Relaxed structures from a DFT study of interstitial Be at the 90° Shockley partial in Si (Fd-3m)

They can include metastable forms and reference structures, such as a clean host or a free molecule. Learned potentials proposed many of the starting structures, and made any amorphous part.

The defect in the dipole's cell (BeSi576, charge +2), relaxed in r2SCAN:
577
Lattice="18.8433 -18.9121 -0.0004 21.0148 18.9121 -0.0003 0 0 15.3992" pbc="T T T"
Si 16.459 -12.987 0.048
Si 23.084 -12.991 0.045
Si 18.675 -12.2 0.042
Si 25.256 -12.157 0.036
Si 11.931 -9.846 0.032
Si 14.17 -9.047 0
Si 9.706 -5.787 0.047
Si 30.718 3.394 0.038
Si 30.72 5.809 0.036
Si 32.952 6.666 0.047
Si 26.255 9.057 0.001
Si 28.493 9.858 0.03
Si 15.173 12.171 0.03
Si 21.757 12.212 0.04
Si 17.348 12.997 0.041
Si 23.972 12.998 0.05
Si 21.01 -16.151 0.105
Si 16.563 -15.346 0.097
Si 7.476 -6.654 0.053
Si 9.696 -3.37 0.069
Si 31.777 -2.916 0.102
Si 5.07 -2.748 0.111
Si 35.365 2.756 0.102
Si 8.647 2.898 0.128
Si 4.343 3.569 0.104
Si 17.255 15.348 0.092
Si 23.875 15.358 0.096
Si 19.43 16.159 0.104
Si 37.967 -0.397 0.195
Si 2.487 0.404 0.197
Si 35.714 0.406 0.241
Si 4.743 -0.392 0.263
Si 31.4 -0.628 0.478
Si 9.09 0.62 0.533
Si 29.134 -0.566 1.444
Si 11.36 0.63 1.423
Si 15.741 -0.394 1.687
Si 22.395 -0.388 1.746
Si 18.003 0.398 1.748
Si 24.653 0.413 1.667
Si 26.376 -5.912 1.842
Si 26.44 -3.567 1.802
Si 13.147 -3.472 1.823
Si 19.892 -3.543 1.823
Si 28.658 -2.862 1.815
Si 15.447 -2.74 1.816
Si 22.128 -2.738 1.811
Si 18.283 2.747 1.811
Si 24.96 2.753 1.815
Si 11.776 2.912 1.782
Si 27.263 3.481 1.798
Si 13.99 3.599 1.799
Si 20.518 3.553 1.823
Si 14.053 5.938 1.84
Si 15.29 -9.843 1.929
Si 21.949 -9.839 1.917
Si 28.52 -9.794 1.863
Si 17.524 -9.058 1.917
Si 24.146 -9.031 1.906
Si 30.74 -6.782 1.856
Si 17.554 -6.694 1.874
Si 24.167 -6.684 1.864
Si 13.084 -5.854 1.878
Si 19.788 -5.902 1.864
Si 20.628 5.912 1.863
Si 27.331 5.864 1.879
Si 29.586 6.632 1.942
Si 16.258 6.706 1.862
Si 22.859 6.704 1.872
Si 9.687 6.8 1.859
Si 16.282 9.051 1.904
Si 22.897 9.066 1.916
Si 11.905 9.81 1.863
Si 25.129 9.848 1.929
Si 18.478 9.854 1.915
Si 17.702 -16.141 2.028
Si 19.899 -15.346 2.022
Si 13.086 -13.025 1.979
Si 19.79 -12.99 1.972
Si 15.32 -12.217 1.969
Si 21.988 -12.194 1.963
Si 10.814 -9.025 1.957
Si 10.827 -6.619 1.961
Si 32.92 -5.98 1.961
Si 6.319 -5.886 1.983
Si 32.867 -3.642 2.022
Si 6.247 -3.513 2.023
Si 35.01 -2.775 2.036
Si 8.467 -2.648 2.03
Si 31.949 2.645 1.986
Si 5.44 2.769 2.039
Si 34.203 3.509 2.03
Si 7.569 3.662 2.041
Si 7.508 5.994 1.967
Si 29.609 9.04 1.958
Si 18.446 12.207 1.962
Si 25.108 12.219 1.969
Si 20.643 13.002 1.972
Si 20.542 15.357 2.022
Si 22.737 16.152 2.028
Si 1.42 -0.4 2.116
Si 39.028 0.413 2.115
Si 34.716 -0.427 2.215
Si 5.808 0.422 2.212
Si 32.433 0.29 2.321
Si 8.088 -0.31 2.393
Be 30.17 0.994 3.096
Si 12.373 -0.303 3.416
Si 27.927 0.282 3.489
Si 25.639 -0.42 3.596
Si 14.666 0.407 3.587
Si 29.648 -3.75 3.741
Si 16.546 -3.54 3.747
Si 23.18 -3.54 3.743
Si 18.808 -2.751 3.745
Si 25.404 -2.765 3.723
Si 12.024 -2.646 3.74
Si 19.075 -0.399 3.68
Si 21.329 0.411 3.681
Si 28.353 2.646 3.738
Si 14.996 2.752 3.716
Si 21.603 2.761 3.745
Si 17.218 3.542 3.74
Si 23.864 3.554 3.746
Si 10.773 3.759 3.733
Si 18.637 -9.842 3.847
Si 25.225 -9.821 3.835
Si 14.166 -9.055 3.85
Si 20.852 -9.05 3.836
Si 27.423 -9.048 3.79
Si 14.193 -6.671 3.808
Si 20.877 -6.693 3.794
Si 27.423 -6.726 3.77
Si 29.646 -6.06 3.772
Si 16.448 -5.905 3.794
Si 23.091 -5.894 3.784
Si 17.322 5.899 3.782
Si 23.965 5.915 3.793
Si 10.779 6.065 3.772
Si 12.998 6.741 3.769
Si 19.537 6.701 3.793
Si 26.219 6.677 3.807
Si 13.001 9.063 3.79
Si 19.571 9.059 3.835
Si 26.254 9.059 3.85
Si 15.197 9.838 3.832
Si 21.786 9.852 3.846
Si 16.568 -15.345 3.946
Si 16.459 -12.987 3.901
Si 23.084 -12.99 3.895
Si 18.674 -12.201 3.891
Si 25.257 -12.156 3.886
Si 11.922 -9.854 3.882
Si 7.476 -6.654 3.902
Si 9.706 -5.787 3.897
Si 9.696 -3.371 3.918
Si 31.768 -2.872 3.945
Si 30.755 3.347 3.933
Si 30.703 5.805 3.877
Si 32.951 6.649 3.901
Si 28.493 9.858 3.882
Si 15.171 12.174 3.883
Si 21.757 12.211 3.891
Si 17.348 12.996 3.895
Si 23.972 12.999 3.899
Si 23.875 15.358 3.945
Si 21.011 -16.151 3.955
Si 5.071 -2.748 3.961
Si 2.486 0.404 4.048
Si 35.373 2.755 3.972
Si 8.648 2.898 3.978
Si 4.344 3.57 3.953
Si 17.255 15.346 3.957
Si 19.429 16.159 3.955
Si 4.743 -0.392 4.114
Si 37.969 -0.395 4.051
Si 35.718 0.407 4.134
Si 31.314 -0.585 4.399
Si 9.092 0.62 4.383
Si 29.005 -0.633 5.326
Si 11.361 0.63 5.272
Si 15.741 -0.394 5.537
Si 28.647 -2.93 5.648
Si 22.391 -0.388 5.605
Si 18.002 0.397 5.599
Si 24.647 0.415 5.57
Si 11.776 2.912 5.632
Si 13.99 3.598 5.649
Si 28.52 -9.795 5.713
Si 30.738 -6.785 5.71
Si 17.556 -6.69 5.724
Si 24.159 -6.693 5.715
Si 13.084 -5.855 5.728
Si 19.789 -5.901 5.715
Si 26.369 -5.929 5.693
Si 26.419 -3.589 5.66
Si 13.147 -3.473 5.672
Si 19.892 -3.542 5.675
Si 15.447 -2.74 5.666
Si 22.128 -2.737 5.668
Si 18.283 2.747 5.661
Si 24.963 2.755 5.665
Si 27.27 3.481 5.709
Si 20.518 3.553 5.673
Si 14.053 5.937 5.69
Si 20.628 5.912 5.713
Si 27.335 5.865 5.725
Si 16.257 6.707 5.711
Si 22.86 6.704 5.724
Si 9.686 6.8 5.708
Si 11.904 9.809 5.713
Si 13.095 -13.01 5.837
Si 19.788 -12.991 5.823
Si 15.323 -12.205 5.819
Si 21.986 -12.197 5.813
Si 15.294 -9.835 5.78
Si 21.946 -9.843 5.767
Si 17.527 -9.053 5.767
Si 10.815 -9.027 5.809
Si 24.143 -9.038 5.756
Si 10.827 -6.62 5.809
Si 32.91 -5.963 5.802
Si 6.32 -5.886 5.833
Si 7.508 5.994 5.817
Si 29.594 6.619 5.811
Si 29.612 9.031 5.802
Si 16.281 9.052 5.752
Si 22.897 9.066 5.766
Si 25.129 9.848 5.779
Si 18.478 9.853 5.766
Si 18.446 12.206 5.814
Si 25.108 12.219 5.818
Si 20.643 13.002 5.821
Si 17.702 -16.142 5.88
Si 19.899 -15.347 5.872
Si 32.856 -3.621 5.874
Si 6.247 -3.513 5.872
Si 34.997 -2.762 5.887
Si 8.468 -2.648 5.88
Si 31.984 2.659 5.907
Si 5.44 2.769 5.889
Si 34.2 3.534 5.878
Si 7.568 3.662 5.89
Si 20.541 15.358 5.872
Si 22.737 16.152 5.878
Si 1.42 -0.4 5.968
Si 39.029 0.412 5.971
Si 34.629 -0.421 6.062
Si 5.809 0.423 6.062
Si 8.089 -0.31 6.242
Si 32.35 0.33 6.257
Si 12.373 -0.303 7.267
Si 28.016 0.325 7.312
Si 14.667 0.408 7.438
Si 19.075 -0.398 7.532
Si 25.731 -0.402 7.456
Si 21.328 0.412 7.539
Si 27.42 -9.052 7.641
Si 20.88 -6.69 7.645
Si 27.422 -6.732 7.623
Si 29.641 -6.059 7.625
Si 16.451 -5.901 7.644
Si 23.095 -5.889 7.636
Si 29.655 -3.755 7.603
Si 16.548 -3.538 7.598
Si 23.193 -3.533 7.595
Si 18.808 -2.75 7.596
Si 25.416 -2.744 7.578
Si 12.025 -2.646 7.589
Si 28.404 2.657 7.612
Si 14.996 2.752 7.566
Si 21.604 2.762 7.593
Si 17.218 3.542 7.589
Si 23.866 3.554 7.602
Si 10.773 3.759 7.583
Si 17.322 5.9 7.631
Si 23.967 5.915 7.643
Si 10.779 6.065 7.621
Si 12.998 6.742 7.619
Si 19.537 6.701 7.643
Si 13.001 9.063 7.64
Si 23.083 -12.992 7.745
Si 18.674 -12.2 7.741
Si 25.256 -12.159 7.736
Si 11.931 -9.845 7.734
Si 18.637 -9.84 7.697
Si 25.224 -9.825 7.686
Si 14.17 -9.046 7.701
Si 20.852 -9.049 7.687
Si 7.477 -6.657 7.75
Si 14.197 -6.665 7.658
Si 9.707 -5.788 7.747
Si 30.722 5.801 7.749
Si 26.221 6.675 7.659
Si 19.571 9.058 7.686
Si 26.256 9.057 7.697
Si 15.195 9.844 7.677
Si 21.785 9.852 7.696
Si 28.495 9.853 7.73
Si 15.167 12.182 7.724
Si 21.756 12.212 7.74
Si 17.344 13.001 7.742
Si 23.971 12.998 7.749
Si 21.01 -16.152 7.806
Si 16.563 -15.346 7.796
Si 16.458 -12.987 7.75
Si 9.696 -3.371 7.768
Si 31.778 -2.883 7.822
Si 5.07 -2.748 7.81
Si 35.368 2.758 7.817
Si 8.647 2.898 7.828
Si 30.729 3.388 7.778
Si 4.343 3.568 7.803
Si 32.952 6.669 7.754
Si 17.249 15.352 7.803
Si 23.875 15.358 7.795
Si 19.424 16.161 7.803
Si 37.949 -0.394 7.895
Si 2.489 0.404 7.898
Si 4.745 -0.392 7.963
Si 35.69 0.402 7.964
Si 31.33 -0.61 8.238
Si 9.091 0.62 8.232
Si 29.065 -0.622 9.142
Si 11.36 0.63 9.122
Si 15.742 -0.393 9.388
Si 24.664 0.41 9.403
Si 26.366 -5.927 9.543
Si 26.428 -3.59 9.507
Si 13.148 -3.471 9.523
Si 19.896 -3.54 9.525
Si 28.641 -2.901 9.493
Si 15.448 -2.739 9.517
Si 22.131 -2.735 9.516
Si 22.405 -0.386 9.455
Si 18.004 0.398 9.452
Si 18.283 2.748 9.511
Si 24.969 2.754 9.518
Si 11.776 2.912 9.482
Si 27.267 3.492 9.532
Si 13.99 3.6 9.499
Si 20.519 3.553 9.523
Si 14.051 5.94 9.541
Si 15.296 -9.835 9.63
Si 21.945 -9.844 9.617
Si 28.519 -9.798 9.563
Si 17.527 -9.052 9.617
Si 24.141 -9.039 9.606
Si 30.739 -6.789 9.561
Si 17.558 -6.689 9.574
Si 24.16 -6.695 9.565
Si 13.085 -5.852 9.579
Si 19.791 -5.899 9.565
Si 20.629 5.911 9.563
Si 27.338 5.87 9.58
Si 16.256 6.709 9.559
Si 22.86 6.704 9.574
Si 9.685 6.798 9.558
Si 16.279 9.055 9.599
Si 22.898 9.066 9.615
Si 11.902 9.808 9.564
Si 25.13 9.847 9.627
Si 18.477 9.854 9.614
Si 17.699 -16.141 9.729
Si 19.896 -15.348 9.722
Si 13.096 -13.012 9.684
Si 19.787 -12.992 9.672
Si 15.323 -12.205 9.669
Si 21.985 -12.198 9.663
Si 10.815 -9.021 9.659
Si 10.828 -6.617 9.66
Si 32.916 -5.981 9.66
Si 6.321 -5.888 9.681
Si 32.864 -3.651 9.73
Si 6.248 -3.515 9.721
Si 34.993 -2.76 9.736
Si 8.468 -2.649 9.729
Si 31.969 2.661 9.73
Si 5.439 2.768 9.739
Si 34.187 3.53 9.723
Si 7.568 3.661 9.741
Si 7.507 5.992 9.667
Si 29.595 6.635 9.658
Si 29.611 9.039 9.658
Si 18.443 12.208 9.661
Si 25.109 12.218 9.667
Si 20.641 13.003 9.67
Si 20.539 15.358 9.72
Si 22.735 16.151 9.727
Si 1.416 -0.4 9.813
Si 39.023 0.411 9.81
Si 34.625 -0.415 9.911
Si 5.809 0.422 9.912
Si 8.088 -0.311 10.093
Si 32.347 0.325 10.088
Si 12.373 -0.303 11.116
Si 28.045 0.32 11.132
Si 25.753 -0.397 11.294
Si 14.666 0.408 11.287
Si 29.651 -3.749 11.439
Si 16.55 -3.536 11.448
Si 23.198 -3.53 11.443
Si 18.811 -2.749 11.446
Si 25.419 -2.739 11.42
Si 12.024 -2.645 11.439
Si 19.081 -0.398 11.384
Si 21.337 0.411 11.387
Si 28.401 2.66 11.44
Si 14.996 2.752 11.415
Si 21.605 2.762 11.444
Si 17.218 3.544 11.438
Si 23.865 3.554 11.447
Si 10.773 3.759 11.433
Si 18.639 -9.84 11.547
Si 25.224 -9.825 11.535
Si 27.42 -9.051 11.49
Si 14.171 -9.045 11.55
Si 20.853 -9.048 11.536
Si 14.198 -6.664 11.508
Si 20.882 -6.689 11.495
Si 27.423 -6.731 11.471
Si 29.641 -6.053 11.472
Si 16.452 -5.9 11.494
Si 23.096 -5.886 11.484
Si 17.322 5.901 11.48
Si 23.968 5.915 11.493
Si 10.778 6.064 11.472
Si 12.996 6.744 11.471
Si 19.537 6.701 11.492
Si 26.22 6.683 11.506
Si 12.999 9.066 11.493
Si 19.571 9.059 11.534
Si 26.255 9.062 11.549
Si 15.197 9.834 11.532
Si 21.786 9.852 11.545
Si 16.562 -15.345 11.645
Si 16.46 -12.986 11.599
Si 23.083 -12.992 11.595
Si 18.675 -12.199 11.591
Si 25.255 -12.158 11.586
Si 11.932 -9.844 11.582
Si 7.477 -6.653 11.602
Si 9.707 -5.786 11.597
Si 9.696 -3.37 11.618
Si 30.728 3.389 11.609
Si 30.722 5.803 11.591
Si 32.952 6.67 11.6
Si 28.494 9.861 11.581
Si 15.171 12.168 11.578
Si 21.756 12.211 11.588
Si 17.344 12.999 11.592
Si 23.972 12.997 11.598
Si 17.249 15.35 11.648
Si 23.874 15.357 11.644
Si 21.009 -16.152 11.655
Si 31.778 -2.886 11.662
Si 5.071 -2.749 11.659
Si 37.958 -0.394 11.741
Si 2.484 0.403 11.745
Si 35.367 2.76 11.659
Si 8.647 2.898 11.678
Si 4.342 3.568 11.653
Si 19.424 16.161 11.653
Si 4.742 -0.393 11.812
Si 35.704 0.406 11.801
Si 31.334 -0.61 12.072
Si 9.091 0.62 12.083
Si 29.071 -0.616 12.982
Si 11.361 0.63 12.972
Si 15.74 -0.393 13.237
Si 24.685 0.409 13.244
Si 26.429 -3.587 13.35
Si 28.641 -2.894 13.333
Si 22.419 -0.386 13.304
Si 18 0.399 13.298
Si 11.776 2.912 13.332
Si 13.99 3.598 13.349
Si 28.518 -9.796 13.413
Si 30.733 -6.776 13.414
Si 17.559 -6.689 13.424
Si 24.161 -6.694 13.413
Si 13.085 -5.852 13.428
Si 19.792 -5.898 13.415
Si 26.367 -5.925 13.39
Si 13.147 -3.471 13.372
Si 19.898 -3.539 13.374
Si 15.447 -2.739 13.366
Si 22.135 -2.733 13.364
Si 18.282 2.748 13.36
Si 24.969 2.754 13.363
Si 27.264 3.495 13.36
Si 20.518 3.554 13.372
Si 14.053 5.937 13.39
Si 20.627 5.912 13.413
Si 27.336 5.872 13.424
Si 16.258 6.706 13.411
Si 22.859 6.704 13.421
Si 9.685 6.799 13.408
Si 11.899 9.816 13.417
Si 13.098 -13.009 13.529
Si 19.788 -12.992 13.522
Si 15.324 -12.204 13.517
Si 21.985 -12.197 13.513
Si 15.296 -9.834 13.479
Si 21.946 -9.843 13.466
Si 17.528 -9.052 13.467
Si 10.815 -9.023 13.508
Si 24.142 -9.037 13.455
Si 10.828 -6.618 13.51
Si 32.917 -5.989 13.509
Si 6.319 -5.886 13.532
Si 7.507 5.993 13.517
Si 29.594 6.636 13.5
Si 29.611 9.04 13.506
Si 16.282 9.05 13.452
Si 22.897 9.066 13.466
Si 25.129 9.848 13.479
Si 18.479 9.852 13.464
Si 18.446 12.206 13.509
Si 25.108 12.219 13.519
Si 20.643 13.002 13.52
Si 17.699 -16.142 13.577
Si 19.896 -15.348 13.572
Si 32.866 -3.658 13.564
Si 6.247 -3.514 13.572
Si 34.993 -2.764 13.582
Si 8.467 -2.648 13.579
Si 31.969 2.67 13.563
Si 5.439 2.769 13.588
Si 34.189 3.533 13.568
Si 7.568 3.662 13.59
Si 20.541 15.357 13.568
Si 22.738 16.151 13.577
Si 1.419 -0.401 13.665
Si 34.644 -0.418 13.747
Si 39.026 0.411 13.659
Si 5.808 0.422 13.761
Si 8.088 -0.311 13.942
Si 32.376 0.338 13.9
Si 12.372 -0.303 14.967
Si 28.063 0.332 14.982
Si 25.766 -0.401 15.143
Si 14.665 0.408 15.137
Si 19.075 -0.398 15.228
Si 21.329 0.412 15.226
Si 27.421 -9.049 15.34
Si 20.883 -6.689 15.345
Si 27.419 -6.728 15.321
Si 29.633 -6.04 15.33
Si 16.451 -5.901 15.343
Si 23.098 -5.886 15.333
Si 29.633 -3.727 15.293
Si 16.548 -3.538 15.297
Si 23.2 -3.53 15.292
Si 18.809 -2.75 15.293
Si 25.424 -2.739 15.266
Si 12.024 -2.645 15.289
Si 28.396 2.669 15.271
Si 14.996 2.751 15.265
Si 21.603 2.761 15.293
Si 17.218 3.542 15.289
Si 23.864 3.554 15.291
Si 10.773 3.759 15.283
Si 17.322 5.899 15.331
Si 23.965 5.915 15.342
Si 10.779 6.065 15.321
Si 12.997 6.742 15.319
Si 19.537 6.701 15.342
Si 13.002 9.063 15.339
Si 18.638 -9.84 15.397
Si 25.224 -9.823 15.385
Si 20.854 -9.047 15.386
Si 14.197 -6.666 15.357
Si 26.22 6.675 15.354
Si 19.572 9.059 15.385
Si 15.199 9.836 15.383
Si 21.786 9.852 15.395
